compound, space group, method, result
MnCuAu, I4mm, r²SCAN, NN Mn–Cu separation 2.64 angstrom; NN Cu–Au separation 2.70 angstrom
GaRhS3, Pnma, r²SCAN, NN Ga–S separation 2.27 angstrom; NN Rh–S separation 2.38 angstrom
Gd2Co7B3, P6/mmm, r²SCAN, NN Co–B separation 2.05 angstrom; nearest-neighbour Co–Co distance 2.43 angstrom; NN Gd–Co separation 2.88 angstrom
LaPd3Pt2, P6/mmm, r²SCAN, NN Pd–Pt separation 2.70 angstrom; NN La–Pt separation 3.12 angstrom
Sr9Bi3N2, P-3m1, r2SCAN+rVV10, NN Sr–N separation 2.51 angstrom; NN Sr–Bi separation 3.70 angstrom
Sc4CP, C2/c, r²SCAN, NN Sc–C separation 2.27 angstrom; NN Sc–P separation 2.54 angstrom
NiS, P6_3/m, r²SCAN, NN Ni–S separation 2.13 angstrom
CsK2OsBr8, P2/m, r2SCAN+rVV10, NN Os–Br separation 2.49 angstrom; nearest-neighbour Br–Br distance 2.95 angstrom; NN K–Br separation 3.20 angstrom; NN Cs–Br separation 3.77 angstrom